DFT results

W((CH3)3CN)(N(CH3)2) adsorbed on W(110) was studied in rev-vdW-DF2, where its Bader net charge Q_ads equals -0.76 e, its change in work function due to adsorption of one adsorbate per 1.14 nm² equals -1.29 eV and its highest adsorbate normal-mode frequency (harmonic approximation) equals 3007 cm-1.

An O atom (bonded to 1 In, 1 Ga and 1 Zn; 2.83 Å from the defect) at interstitial H (charge -1; as a hydroxyl; nearest metals Zn at 2.6 Å, In at 2.7 Å, In at 2.7 Å, Ga at 3.0 Å and Ga at 3.3 Å) in amorphous InGaZnO4 of low density (5.24 g/cm³) was studied in LAK on r2SCAN geometries (remark: such values missed their lab check; a learned potential made the glass; metals trap two of the electrons, and in HSE06 such forms are almost never as stable as charge +1; includes a lasting rearrangement of the glass), where its C_Q (e²qQ/h) of ¹⁷O equals 5.30 MHz.

an extra Cu atom in organosilicate glass (SiCOH) with one methyl group to each Si (EF = (E_VBM + E_CBM)/2) was studied in r2SCAN (remark: not checked against measurements; the glass is a bond-switching model), where its ground-state charge state equals 1 e.

AlCpCl adsorbed on Al-terminated γ-TiAl(110) was studied in r2SCAN+rVV10//rev-vdW-DF2 (remark: the same calculation in rev-vdW-DF2 missed its lab check; some starts fell apart, so it may be short-lived; the slab's lower magnetic state isn't used), where its formation energy relative to Al(s), CH4(g), HCl(g) and H2(g) equals 3.74 eV.

Within ωB97M-V//ωB97X-D3(BJ), the gas-phase dissociative electron attachment e⁻ + GeF4(NHMe2) → GeF3(NHMe2)⁻ (as loosely held pieces) + F (remark: not checked against measurements) is found to have a minimum energy thermochemically required for the reaction at 0 K of 1.97 eV.

The reaction O-H* + MoO2Cl2 → O-MoO2Cl* + HCl at a full inhibitor layer of acetylacetone (enol) (bound by Hacac → C5H7O2* + H*; 0.7 per nm²) on amorphous SiO2 surface with an OH density of 4.1 nm⁻² (at a gas pressure of 10 Pa, in a 1.45 nm² simulation cell) was studied in transition-state theory on r2SCAN+rVV10 (remark: not checked against measurements; one patch of a glass that a learned potential made; the slab has a lower form; with estimated vibrations), where its log10 of net reaction events per site per second at 250 °C, disregarding competing reactions equals 1.9, its log10 of net reaction events per site per second at 400 °C, disregarding competing reactions equals 1.5 and its log10 of net reaction events per site per second at 550 °C, disregarding competing reactions equals 1.2.

Within scalar-relativistic r2SCAN, an isolated neutral Ge–I atom pair (lowest-energy state found, separate α and β spatial orbitals) is found to have a S² expectation value at an internuclear distance of 2.2 Å of 0.76.

Within r2SCAN, an O atom (bonded to 3 In and 1 Zn; 3.62 Å from the defect) at an O vacancy holding one H (charge -1; as H on metal; the missing O was bonded to 3 In; nearest metals In at 1.5 Å, In at 2.1 Å, In at 2.4 Å, Zn at 2.4 Å and In at 3.6 Å) in amorphous ternary oxide containing indium and zinc in a mole ratio of 2 to 1 (remark: not checked against measurements; a learned potential made the glass; it may ionize in a larger cell; metals trap two of the electrons, and in HSE06 such forms are almost never as stable as charge +1; includes a lasting rearrangement of the glass; without the cell's charged background, about 0.2 eV higher per unit of positive charge; with the core hole its sign may differ) is found to have an initial-state O 1s core-level binding energy shift relative to the O average in the defect-free film of 0.54 eV and an initial-state oxygen 1s core-electron binding energy minus that of the same atom without the defect of -0.25 eV.

Within LAK + Landauer transport, the C11b MoSi2(110) / 4 atomic planes of bcc Ta(110) / C11b MoSi2(110) junction (listed from the bottom up, matched at 3:7:3 surface cells, strained by up to 2.1%, each crystal's close-packed rows turned from the last one's by 6° then 6°) (remark: the same calculation in r2SCAN missed its lab check on sharp joins of pure metals; an idealized interface; sensitive to the cell, as the crystal has few channels) is found to have an area-specific resistance of 11.4 fΩ m², a mean probability of electron backscattering at the interface of 54.5 % and an area-normalised Landauer conductance, G/A of 0.04759 ×10¹⁵ S/m².

The band of the bend of NH bonded to two Si (the higher in wavenumber of 2 such; 3 modes per cell) at the reacting site after the step N-H* + SiH2I2 → N-SiH2I* + HI on (0001)-oriented β-Si3N4 with 6.0 NH2 and 6.0 NH surface species per nm² (slab model with a cell area of 1.5 nm²) was studied in rev-vdW-DF2 (remark: such values missed their lab check in r2SCAN+rVV10; the product may have lower forms), where its intensity-weighted average harmonic wavenumber equals 1175 cm-1.

the gas-phase dissociative electron attachment e⁻ + ZnEt(NiPr2) → Zn(NiPr2) + C2H5⁻ was studied in ωB97M-V//ωB97X-D3(BJ) (remark: not checked against measurements), where its minimum energy thermochemically required for the reaction at 0 K equals 3.28 eV.

An F atom (in CHF2; bonded to C; one of 2 alike) of reacted CF2 (turned into CH2F2O (with H2O from the slab, with no bond to the surface)) on OH-terminated amorphous Al2O3 (7.2 OH nm⁻²) (areal coverage of 0.90 per square nanometer) was studied in HSE06 ΔSCF on r2SCAN+rVV10 geometries (remark: its lab check passed, but had no case like this; one small patch, and a learned potential made the glass; the surface is metastable, as it has a lower form; other products may be lower), where its F 1s binding energy (referenced to the vacuum level of the adsorbate-free surface, calibrated to one measured line) equals 693.47 eV.